Crystal, Symmetry, Method, Bulk modulus [GPa]
monoclinic C₁₅H₁₂BrNO, "P2₁, monoclinic", r²SCAN+rVV10, 12
orthorhombic La₂Au₃, "Cmcm, orthorhombic", DFT-r2SCAN, 73